| Compound | Space group | System | Method | Remark | Result | measured |
|---|---|---|---|---|---|---|
| Sr2H3Br | P-3m1 | on the lattice of Ba2H3Br | r²SCAN | without LO-TO splitting | highest zone-center phonon frequency 830 cm⁻¹ | - |
| HgGa2S2Se2 | C2 | at 1 GPa | GGA-PBEsol | doubtful | mean electronic relative permittivity 8.039; long-wavelength refractive index (mean over directions) 2.835 | - |
| LuAuF6 | R-3 | - | HSE | doubtful: the result may have an error that comes from the set-up or the analysis | lowest optical phonon at the zone centre (negative if imaginary) -2693 cm⁻¹ | - |
| ordered Mg0.2Zn0.8 | I4/m | - | MACE-MPA-0 (machine-learned potential) | - | lowest optical phonon at the zone centre (negative if imaginary) 68.26 cm⁻¹ | - |
| TiV2 | Cmmm | - | PET-OMat-S (machine-learned potential) | - | formation energy 0.05 eV per atom | - |
| AgCu3In2 | P3m1 | - | LDA | doubtful: it includes the strain energy of another functional's geometry | formation energy 0.22 eV per atom | - |
| AuVO3 | R-3 | - | MACE-MPA-0 (machine-learned potential) | doubtful: the cell is unstable against strain in DFT | elastic constant C11 145.1 GPa; elastic constant C12 119.0 GPa; elastic constant C13 62.13 GPa; elastic constant C33 122.8 GPa; elastic constant C44 -57.18 GPa | - |
| hafnium dioxide (HfO2) | Pmn2_1 | +2.25% shear strain between [100] and [010] | HSE | - | computed smallest direct gap 5.776 eV | unstrained HfO2 (phase not stated): smallest direct gap 5.9 eV |